Calculated properties

Calculations on YRu2Si2 [I4/mmm, tetragonal] (partner: MgO(001)) with DFT (r2SCAN) yield a work of adhesion to the (001) face of MgO calculated with the r²SCAN meta-GGA of 1.00 J m-2 and a wetting ratio on MgO(001) (r2SCAN) of 0.30.